formula & case & theory & remark & result \\
\hline
organosilicate glass (SiCOH) with CH3/Si = 2/3 (Si27C18O45H54 model) & one Kr atom, at one cell's lowest site, centred 3.12 Å from the nearest atom of the undisturbed glass, closest contact Kr to H 3.15 Å, at rest & r²SCAN+rVV10 & the glass is a bond-switching model & harmonic wavenumber of the guest with the glass held still (highest mode) 30 cm-1; harmonic wavenumber of the guest with the glass held still (2nd highest mode) 30 cm-1; harmonic wavenumber of the guest with the glass held still (3rd highest mode) 20 cm-1 \\
amorphous SiCN:H with a hydrogen content of 21 at.% (simulation cell Si46N32C26H28) & one CO2 molecule, at one cell's lowest site, centred 2.15 Å from the nearest atom of the undisturbed glass, closest contact O to H 2.18 Å, at rest & r²SCAN+rVV10 & the glass is a bond-switching model; for the intact gas, which may also react with the glass & harmonic wavenumber of the guest with the glass held still (highest mode) 2400 cm-1; harmonic wavenumber of the guest with the glass held still (2nd highest mode) 1350 cm-1; harmonic wavenumber of the guest with the glass held still (3rd highest mode) 620 cm-1; harmonic wavenumber of the guest with the glass held still (4th highest mode) 590 cm-1; harmonic wavenumber of the guest with the glass held still (5th highest mode) 150 cm-1; harmonic wavenumber of the guest with the glass held still (6th highest mode) 140 cm-1 \\